Calculated properties

1. Hf2VS2Se4 (space group Cm, monoclinic): r2SCAN+D3(BJ) mean atomic volume 22.6 Å3/atom
2. Sn3Ge12Pb (space group P3m1), +1% uniaxial strain along [11-20], other dimensions held: optPBE-vdW (remark: doubtful: the cell's symmetry or starting geometry may have kept it from a lower structure) E_strain 0.494 meV/atom, axial stress under uniaxial loading (tensile positive) 0.741 GPa
3. LiTiZr2O6 (space group I4/m, tetragonal), on the lattice of LiTiPb2O6: DFT (LDA) magnetic moment 0.00 Bohr magnetons per atom
4. ordered AgSn1.5Ge0.5As3 (space group P1, triclinic): MACE-MPA-0 (machine-learned potential) polycrystalline shear modulus in the Voigt-Reuss-Hill approximation 11.07 GPa, Hill-averaged Young's modulus 30.68 GPa, Hill-averaged Poisson ratio 0.386, longitudinal wave speed cL in a polycrystal 3.292 km/s, vt (polycrystal) 1.418 km/s, elastic-constant Debye temperature TD 158.0 K
5. YPt2Pb (space group P63/mmc): PET-OMat-S (machine-learned potential) formation enthalpy -0.79 eV per atom
6. CsUO3Br (space group P21/m), +3% uniaxial strain along [010]: DD-r2SCANH calculated minimum vertical band gap 4.902 eV
7. ZnSe (space group P42/mnm, tetragonal): DFT-PBEsol polycrystalline shear modulus in the Voigt-Reuss-Hill approximation 19.56 GPa, Hill-averaged Young's modulus 52.89 GPa, elastic stiffness constant C11 73.38 GPa, elastic stiffness constant C12 49.87 GPa, elastic stiffness constant C13 45.75 GPa [measured: ZnSe (F-43m): shear modulus = 29.1 GPa, Young's modulus = 66 GPa (single crystal)]
8. ZrMo4Se10 (space group P-3m1, trigonal): rVV10 calculated energy gap 0.00 eV